Within vdW-DF2, Sc2Ni2Si (space group Immm, orthorhombic) is found to have a density of states within about 0.2 eV of the Fermi level of 0.861 states/eV per atom.